We ran MACE-MPA-0 (machine-learned potential) on the (0001) surface plane of Fe5Co2 (space group #166) (11.3 Å thick) and found that its surface energy is 2.98 J/m².
When a gallium-for-tantalum substitution (Ga_Ta) in 2H-tantalum diselenide (site fraction 1/8) is calculated with TASK (remark: doubtful: the cells may differ in a second way, such as a distortion that only some of them made, so their differences needn't come from the stated change), the density of states within about 0.4 eV of the Fermi level is 0.370 states/eV per atom.
We ran r²SCAN on the neutral nitrogen interstitial (N_i) in Ta4Rh3 (space group #191) (supercell of 28 atoms, under tantalum-rich conditions) and found that its formation energy is -0.82 eV.
When a tin-for-aluminum substitution (Sn_Al) (next to 4 Sb) in In4Al3As2Sb5 (space group #8) (site fraction 1/9) is calculated with mBEEF, the calculated gap between filled and empty levels is 0.000 eV.
When the (001) surface plane of vanadium monoboride (VB) (space group #62) (4.3 Å thick) is calculated with PET-OMat-S (machine-learned potential), the surface energy is 3.78 J/m².
When the (110) surface plane of MnCo5 (space group #123) (5.2 Å thick) is calculated with GGA-PBEsol, the work function is 4.76 eV.
When the (11-20) surface plane of B4PAs2Sb (space group #160) (8.5 Å thick) is calculated with HISS+SOC, the electron affinity is 4.36 eV.
We ran r²SCAN on a silicon-for-germanium substitution (Si_Ge) in Y2GeMoO8 (space group #82) (site fraction 1/4) and found that its calculated widest gap near the Fermi level is 2.637 eV and its calculated gap between filled and empty levels is 2.637 eV.